DFT results

DFT-PBEsol predicts that LaAl2Pb2 (P-3m1) has a mean atomic volume of 28 A^3/atom.